- thermal ALD of Rh on Rh(111) from Rh(CH2CHCH2)(CO)2, then O2, doses: 10 Pa for 2 s then 100 Pa for 10 s, with 5 s purges: a mean-field microkinetic model on RPBE//rev-vdW-DF2 (worse than guessing on published processes) (remark: this model missed its lab check; the model has no sink for the precursor's carbon, so any that stays limits growth; unlimited, CVD-like growth from an endless supply of gas, with solid C favoured) net Rh growth per cycle (300 °C) 67 atoms/nm²